First-principles data

| Crystal | Space group | Functional | Result |
|---|---|---|---|
| Pd2TiO6 | P2/m | r2SCANh | cell volume per atom 10.4 A^3/atom |
| MoTcBr7 | P-1 | r2SCAN+rVV10 | calculated energy gap 1.17 eV |
| BaBe(CO3)2 | I-42d | HSE06 | formation energy per atom -2.16 eV/atom |
| SrYGaTe4 | Pnma | r2SCAN | calculated minimum vertical gap between the valence and conduction bands 1.38 eV |